DFT results

crystal & space group & theory & modulus of rigidity [GPa] & elastic modulus [GPa] \\
\hline
tetragonal NbZr$_{2}$Ge$_{2}$ & No. 127 & DFT-r2SCAN & 97 & 240 \\
tetragonal Ga$_{7}$Pt$_{2}$Ru$_{4}$ & No. 139 & DFT-r2SCAN & 70 & 190 \\
orthorhombic ordered Sc$_{0.25}$Al$_{0.75}$N & No. 31 & DFT-r2SCAN & 94 & 241 \\
hexagonal Cd$_{3}$SrB$_{8}$O$_{16}$ & No. 173 & DFT-r2SCAN & 97 & 248 \\
tetragonal LaLiOTe & No. 129 & r²SCAN+rVV10 & 37 & 91 \\
OsIn2Ga & P42/mnm & r²SCAN+rVV10 & 66 & 168 \\
tetragonal PaGaSe$_{4}$ & No. 125 & DFT-r2SCAN & 14 & 34 \\
trigonal Si$_{2}$TeO$_{7}$ & No. 163 & r²SCAN+U & 54 & 130 \\